DFT results

Within r2SCAN, a Si substitutional (SiPd) in fcc Pd (1 in every 27 substituted) is found to have a ΔE_sub of -1.96 eV. Within PBEsol, Bi substituting for Te (next to 1 Be and 3 Zn) in Be2HgZnTe4 in P3m1 (1 in 16) is found to have a ΔE_sub of 1.62 eV. A neutral Sb self-interstitial (Sb_i) in In3Ga3P4Sb2 in P1 (36 atoms/cell) was studied in LDA, where its D(E) averaged from about 0.4 eV below to about 0.4 eV above EF equals 0.153 states/eV per atom. intermetallic RhAu8 in I4/mmm was studied in vdW-DF3-opt1, where its D(E) averaged from about 0.2 eV below to about 0.2 eV above EF equals 0.507 states/eV per atom.